free-standing (01-11) film of 6 cation layers cut from hexagonal (P-3m1) La2O3, hkl for a 3.9 × 3.9 × 6.1 Å cell, 2×1 in-plane cell, +3 H2O per face per 55 Å² by LDA on r²SCAN+rVV10 geometries (remark: not checked against measurements) -> energy relative to the bulk hexagonal (P-3m1) phase and free H2O at 0 K -143.0 meV per cation